Calculated properties

At the r2SCAN molecular dynamics level, the recoil ejection of NH4 from the surface of β-Si3N4(0001) with 6.0 NH2 and 6.0 NH per nm², then modified (added HCl: 2.7 per nm²) (kick along the outward normal to the group NH4 as a whole, which has no covalent bonds to the surface and whose N lies 1.01 Å below the highest atom, 1.50 nm² cell at 0 K, one trajectory after a recoil of 5.961 eV) shows a max. NH4 restoring force of 1.25 eV/Å, a vertical displacement of NH4 at maximum force of 1.24 Å, an ejection angle from the surface normal as the NH4 clears the surface of 1 degrees, an E∥ of NH4 as it clears the surface of 0.00 eV, a kinetic energy of the NH4 group about its centre of mass as it comes free of 0.00 eV and a slab kinetic energy as NH4 clears the surface of 0.07 eV.